{"compound": "amorphous InGaZnO4 cooled from the melt at 270 K/ps", "system": "O atom (of a hydroxyl; neighbours In at 2.15 Å (which has 6 O), In at 2.23 Å (5 O); H at 0.963 Å; 0.96 Å from the defect) at interstitial H (charge -1; as a hydroxyl; nearest metals In at 2.7 Å, In at 2.8 Å, Ga at 3.2 Å, In at 3.5 Å and Zn at 3.5 Å)", "method": "HSE06 on r2SCAN geometries", "remark": "such values missed their lab check; a learned potential made the glass; it may ionize in a larger cell; metals trap two of the electrons, and in HSE06 such forms are almost never as stable as charge +1", "¹⁷O quadrupole coupling constant (C_Q) [MHz]": -7.36, "electric field gradient asymmetry parameter": 0.67}